stannite-type Cu2ZnSiSe4 was studied in HSE06+D3, where its magnetic moment equals 0.00 μB per atom.
orthorhombic RbSnI3 (space group Cmcm) was studied in r2SCAN, where its magnetic moment equals 0.00 μB per atom.
monoclinic CaLuPd6Ge (space group P2_1/m) was studied in r2SCAN, where its magnetic moment equals 0.00 μB per atom.
Within r2SCAN+U, monoclinic Na2MnRuO4 (space group C2/m) (remark: the magnetic order is undecided) is found to have a magnetic moment of 0.38 μB per atom.
monoclinic CoRuBr6 (space group C2) was studied in r2SCAN+U+rVV10 (remark: the magnetic order is undecided), where its magnetic moment equals 0.00 μB per atom.
orthorhombic TlMn2Cr2O8 (space group Cmcm) was studied in r2SCAN+rVV10 (remark: the magnetic order is undecided), where its magnetic moment equals 0.85 μB per atom.
Within r2SCAN, RbFeTi3O8 (space group Amm2) is found to have a magnetic moment of 0.00 μB per atom.
Within r2SCAN, orthorhombic MnRhGe (space group Pnma) is found to have a magnetic moment of 1.31 μB per atom.
rhombohedral Ce2Ni5Zn2 (space group R-3m) was studied in PBE, where its magnetic moment equals 0.00 μB per atom.
Within HSEsol, trigonal La2BrCl2 (space group P-3m1) is found to have a magnetic moment of 0.00 μB per atom.
orthorhombic YAlGeO5 (space group Pbam) was studied in r2SCAN, where its magnetic moment equals 0.00 μB per atom.
tetragonal SrZnCl4 (space group I4_1/a) was studied in r2SCAN, where its magnetic moment equals 0.00 μB per atom.